DFT (r2SCAN) gives the (010) surface of Ca2In (Pnma) (10.6 Å film) (remark: doubtful) a density of states within about 0.2 eV of the Fermi level of 0.758 states/eV per atom. DFT (r2SCAN) predicts that Al$_{6}$CuPt$_{2}$NiCo$_{2}$ (Pmm2) has a density of states within about 0.4 eV of the Fermi level of 0.251 states/eV per atom, a spin polarisation near the Fermi level of 11.29 % and a largest spin moment on one atom of 1.030 μB.